crystal; space group; functional; imaginary dielectric function ε2 (interband only) at 3 eV; imaginary dielectric function ε2 (interband only) at 5 eV
Ti4Co3Cu; Pmmm; r2SCAN; 24; 8.9